First-principles data

* HfZr3Se2S6 (C2, monoclinic): GGA-PBE (remark: doubtful: it includes the strain energy of another functional's geometry) mixing energy relative to HfZr3S8 and HfZr3Se8 in the C222 structure 11.54 meV per atom